Simulation summary

Task: estimate the HLE17 result for bismuth oxyselenide (Bi$_2$O$_2$Se) in I4/mmm, No. 139.
Answer: calculated energy band gap 0.86 eV

Q: What does DFT-PBEsol give for In$_2$B$_4$As$_3$Sb$_3$ in P3m1, No. 156?
A: The formation energy from the elements is 0.29 eV atom⁻¹.

Task: estimate the r2SCAN+rVV10 result for Zr$_5$S$_2$Se$_6$Te$_2$ in P3m1, No. 156.
Answer: atomic volume 26.1 A^3/atom

Task: estimate the DFT-r2SCAN result for Ba$_2$NiAgAs$_2$ in P$\bar{6}$m2, No. 187 (remark: doubtful: two programs disagree under PBEsol).
Answer: ρλ along the c-axis 6550 10⁻¹⁶ Ω m²

Task: estimate the DFT-PBEsol result for TiTa$_2$Mo$_3$ in P4/mmm, No. 123.
Answer: formation energy from the elements -0.13 eV atom⁻¹

Q: What does LAK give for Hg$_2$SSe in Pmn2$_1$, No. 31 (keeping the Cd$_2$SSe lattice)?
A: The calculated energy band gap is 0.00 eV.

Task: estimate the SevenNet-l3i5 (machine-learned potential) result for Mg6InSn in P4/mmm.
Answer: G$_{VRH}$ 7.88 GPa, VRH Young's modulus 22.23 GPa, C11 56.11 GPa, C12 33.85 GPa, C13 33.64 GPa and C33 56.21 GPa

Q: What does SG4 give for rubidium dichloroiodide (RbICl$_2$) in R$\bar{3}$m, No. 166?
A: The calculated energy band gap is 2.23 eV.